DFT results

nickel disilicide (NiSi2) [Fm-3m], fluorite phase, (001)[110] shear deformation with the remaining strain components free to relax
functional: DFT-r2SCAN
remark: this method missed its lab check; in r2SCAN an instability sets in before the peak
ideal-strength-to-shear-modulus ratio: 0.206